{"compound": "RbTmS2 (0001) (R-3m) on top of CdS (10-10) (P6_3mc)", "method": "r2SCAN+rVV10 with HSE06 band edges", "remark": "4f levels left out", "band offset VBM(film) − VBM(substrate) [eV]": 2.21, "band offset CBM(film) − CBM(substrate) [eV]": 3.20}
{"compound": "InGaAs2 (100) (P-4m2) [zincblende (110)]/GeO2 (110) (P4_2/mnm), coincidence cell 2", "method": "r2SCAN+rVV10", "W_sep [J m⁻²]": 0.581, "shortest distance across the interface [Å]": 2.20, "dipole-induced potential shift at the interface [eV]": -1.41}
{"compound": "amorphous SiO2/HfO2 with an oxide layer of 50% In and 50% Lu", "method": "r2SCAN", "remark": "a learned potential made the glass", "ΔVt [V]": -0.132, "added thickness [Å]": 2.45, "energy difference ΔE per cation relative to the parent oxide crystal [eV]": 0.283}
{"compound": "Ta2SrSb2O9", "space_group": "Fmm2, #42", "method": "PBEsol", "shear modulus μ [GPa]": 63, "modulus of elasticity in tension [GPa]": 151}
{"compound": "TiSb2 (101) (I4/mcm)/Ba3V2O8 (01-15) (R-3m)", "method": "r2SCAN+rVV10", "remark": "this method failed a lab check: work of separation", "W_sep [J m⁻²]": 1.02}
{"compound": "P21/m TiS3(001) on Ia-3 In2O3(100)", "method": "r2SCAN+rVV10 with HSE06 band edges", "band offset VBM(film) − VBM(substrate) [eV]": 2.07, "band offset CBM(film) − CBM(substrate) [eV]": 0.558}
{"compound": "R-3 ZnPtF6(01-12) on I-42d CuInSe2(101)", "method": "r2SCAN+rVV10", "W_sep [J m⁻²]": 0.395, "shortest distance across the interface [Å]": 2.25, "dipole-induced potential shift at the interface [eV]": 1.57}
{"compound": "Pm-3m TiIr3(110) on Pnma Sb2S3(100), fit 2", "method": "r2SCAN+rVV10 with HSE06 band edges", "remark": "this method failed a lab check: a barrier's change between two metals on one substrate", "Schottky barrier to the conduction band [eV]": 1.37, "Schottky barrier to the valence band [eV]": 0.412}
{"compound": "P-4m2 Si3Ge(110) [diamond structure (100)] on P42/ncm AuI(001)", "method": "r2SCAN+rVV10", "W_sep [J m⁻²]": 0.209, "shortest distance across the interface [Å]": 2.83, "dipole-induced potential shift at the interface [eV]": 0.530}
{"compound": "P6/mmm YSi2(10-11) on P-3m1 CaMg2As2(0001), fit 2", "method": "r2SCAN+rVV10", "shortest distance across the interface [Å]": 2.55, "dipole-induced potential shift at the interface [eV]": 0.832}
{"compound": "La on Ge(111)", "method": "r2SCAN with HSE06 band edges", "Schottky barrier to the conduction band [eV]": 0.451, "Schottky barrier to the valence band [eV]": 0.201}
{"compound": "Immm Li2PdO2(001) on R-3m CdCl2(0001)", "method": "r2SCAN+rVV10 with HSE06 band edges", "band offset VBM(film) − VBM(substrate) [eV]": 3.51, "band offset CBM(film) − CBM(substrate) [eV]": 1.90}
{"compound": "LaBaSi2", "space_group": "Cmcm, #63", "method": "r2SCAN", "density ρ [g/cm^3]": 4.65, "formation energy ΔEcp relative to the most competing phases [meV atom⁻¹]": -19, "energy of cohesion [eV per atom]": 4.51, "density of states at the Fermi level [per eV per atom]": 0.20}
{"compound": "ZrO2 (100) (Pca2_1)/GeS (001) (Pnma)", "method": "r2SCAN+rVV10", "W_sep [J m⁻²]": 0.426, "shortest distance across the interface [Å]": 2.01, "dipole-induced potential shift at the interface [eV]": 0.0441}
{"compound": "Al (100) (Fm-3m)/W (100) (Pm-3n)", "method": "r2SCAN+rVV10", "W_sep [J m⁻²]": 4.44, "shortest distance across the interface [Å]": 2.46, "contact potential difference [eV]": -0.124}
{"compound": "TiNBr/InSe van der Waals heterostructure", "method": "HSE06 with r2SCAN's spin-orbit shift", "calculated energy gap of the bottom layer [eV]": 2.39, "calculated energy gap of the top layer [eV]": 1.60}
{"compound": "ZrGe2 (021) (Cmcm)/Al (100) (Fm-3m)", "method": "r2SCAN+rVV10", "W_sep [J m⁻²]": 1.71, "shortest distance across the interface [Å]": 2.40, "contact potential difference [eV]": 0.364}
{"compound": "In in Cu at 750 K", "method": "r2SCAN", "segregation free energy at grain boundaries (ΔF_seg) [eV]": -0.545, "minimum segregation energy [eV]": -0.925, "volume misfit of the solute atom [Å3]": 9.81}
{"compound": "PtSi on Ge(001)", "method": "r2SCAN with HSE06 band edges", "Schottky barrier to the conduction band [eV]": 0.627, "Schottky barrier to the valence band [eV]": 0.0255}
{"compound": "In2Ba3O5Cl2", "space_group": "I4/mmm, #139", "method": "TASK", "calculated direct–fundamental bandgap difference (TASK) [eV]": 0.82}
{"compound": "PbSnO3/Sr0.5Ca0.5SnO3 heterojunction, coherently strained to (001)-oriented Sr0.5Ca0.5SnO3", "method": "a dielectric-dependent hybrid + spin-orbit coupling", "band offset VBM(first layer) − VBM(second layer) [eV]": 1.13, "calculated energy gap of the first layer [eV]": 3.18, "calculated energy gap of the second layer [eV]": 4.62}
{"compound": "a-Y0.7Mg0.3O1.35 gate dielectric on 4H-SiC", "method": "r2SCAN with hybrid band edges", "remark": "a learned potential made the glass; this method failed a lab check: barrier for electrons", "band offset CBM(insulator) − CBM(semiconductor) [eV]": -0.0890}
{"compound": "ScPO4 (110) (I4_1/amd) on top of CaGe2O5 (10-1) (P-1)", "method": "r2SCAN+rVV10 with HSE06 band edges", "band offset VBM(film) − VBM(substrate) [eV]": -0.131, "band offset CBM(film) − CBM(substrate) [eV]": 1.91}
{"compound": "SrTiO3 (100) (Pm-3m) on top of PdS (001) (P4_2/m), coincidence cell 3", "method": "r2SCAN+rVV10 with HSE06 band edges", "band offset VBM(film) − VBM(substrate) [eV]": -2.16, "band offset CBM(film) − CBM(substrate) [eV]": 0.293}